DFT results

When stibioclaudetite (SbAsO3) is calculated with r²SCAN+rVV10, the B_0 is 24 GPa.
When orthorhombic Cu48GaSn15 (space group Fmm2) is calculated with DFT-r2SCAN, the B_0 is 125 GPa.
When orthorhombic DyCu5Ga7 (space group Imm2) is calculated with DFT-r2SCAN, the B_0 is 110 GPa.
When tetragonal La8Hf15Ir16Au (space group P-4m2) is calculated with DFT-r2SCAN, the B_0 is 136 GPa.
When YAlSi (space group Cmcm) is calculated with DFT-r2SCAN, the B_0 is 94 GPa.
When monoclinic InSn4Bi (space group C2/m) is calculated with DFT-r2SCAN, the B_0 is 34 GPa.
We ran r²SCAN+rVV10 on orthorhombic La2GaTe (space group Cmcm) and found that its B_0 is 57 GPa.
We ran r²SCAN+rVV10 on TiGa31Sb24As8 (space group P1) and found that its B_0 is 59 GPa.
When cubic Mg4Rh7As6 (space group Im-3m) is calculated with DFT-r2SCAN, the B_0 is 149 GPa.
We ran r²SCAN+rVV10 on Er5GaS4 (space group I4/m) and found that its B_0 is 95 GPa.
We ran DFT-r2SCAN on trigonal Ba24Zr5ReO36 (space group P-3) and found that its B_0 is 84 GPa.
When orthorhombic Cr3Al2B4 (space group Immm) is calculated with DFT-r2SCAN, the B_0 is 211 GPa.
When monoclinic K3La(PO4)2 (space group P21/m) is calculated with r²SCAN+rVV10, the B_0 is 61 GPa.
We ran r²SCAN+U on rhombohedral ZnFeTi(PO4)3 (space group R3c) and found that its B_0 is 146 GPa.
We ran DFT-r2SCAN on orthorhombic VMnP2 (space group Pmc21) (non-spin-polarized) and found that its B_0 is 193 GPa.
When orthorhombic Ac2Au3Zn (space group Fmmm) is calculated with DFT-r2SCAN, the B_0 is 75 GPa.